Simulation summary

formula  symmetry  case  experiment  functional  result
hcp Sc  P63/mmc  -  density 3 g/cm³ (298 K), cohesive energy 3.9 eV per atom (0 K)  DFT-PBE  density 3.03 g/cm³; cohesive energy 4.12 eV/atom; states at Fermi level 2.09 per eV per atom
GaAl2RhO6  R-3, rhombohedral  -  -  DFT-r2SCAN  density 5.75 g/cm³; cohesive energy 5.61 eV/atom
LaTi3PbBi3  Fmmm, orthorhombic  -  -  DFT-r2SCAN  density 9.39 g/cm³; energy above competing phases 20 meV/atom; cohesive energy 3.93 eV/atom; states at Fermi level 0.55 per eV per atom
cubic Laves phase SrPd2  Fd-3m, cubic  -  density 8.474 g/cm³ (Cu2Mg type (C15))  DFT-r2SCAN  density 8.23 g/cm³; energy above competing phases -63 meV/atom; cohesive energy 3.99 eV/atom; states at Fermi level 0.32 per eV per atom
Ba2SrPt2  R-3, rhombohedral  -  -  DFT-r2SCAN  density 7.64 g/cm³; energy above competing phases 6 meV/atom; cohesive energy 4.23 eV/atom; states at Fermi level 0.44 per eV per atom
Tb5Ni2Te2  Cmcm, orthorhombic  -  -  DFT-r2SCAN  density 8.08 g/cm³; energy above competing phases 147 meV/atom; states at Fermi level 0.79 per eV per atom
BaCa2Mg3Si3  P4/nmm, tetragonal  -  -  DFT-PBE  density 2.75 g/cm³; energy above competing phases 26 meV/atom; cohesive energy 3.06 eV/atom; states at Fermi level 0.08 per eV per atom
PrRuGe  P4/nmm, tetragonal  -  -  DFT-r2SCAN  density 8.07 g/cm³; energy above competing phases -30 meV/atom; states at Fermi level 0.74 per eV per atom
PrYThAl4  Imm2, orthorhombic  -  -  DFT-r2SCAN  density 5.29 g/cm³; energy above competing phases 22 meV/atom; states at Fermi level 0.54 per eV per atom
CsTh3As4  R-3m, rhombohedral  -  -  DFT-r2SCAN  density 7.43 g/cm³; energy above competing phases -7 meV/atom; cohesive energy 5.13 eV/atom; states at Fermi level 0.29 per eV per atom
Er2Co2Pb  Cmmm, orthorhombic  -  -  DFT-r2SCAN  density 10.57 g/cm³; states at Fermi level 0.277 per eV per atom
SmPdAl  Pnma, orthorhombic  -  -  DFT-r2SCAN  density 7.65 g/cm³; energy above competing phases -46 meV/atom; states at Fermi level 0.47 per eV per atom
CsLa2Au2Si4  P-6m2  no spin  -  DFT-PBE  density 6.60 g/cm³; cohesive energy 4.25 eV/atom; states at Fermi level 0.72 per eV per atom
TlPb2Cl2F5  R3m, rhombohedral  -  -  r2SCAN+rVV10  density 7.41 g/cm³; cohesive energy 3.49 eV/atom
PbSe3  I4/mcm, tetragonal  -  -  r2SCAN+rVV10  density 6.72 g/cm³; energy above competing phases 122 meV/atom; cohesive energy 3.01 eV/atom; states at Fermi level 0.76 per eV per atom
Ba2Rh  R-3m  -  -  DFT-PBE  density 4.88 g/cm³; cohesive energy 3.34 eV/atom; states at Fermi level 0.66 per eV per atom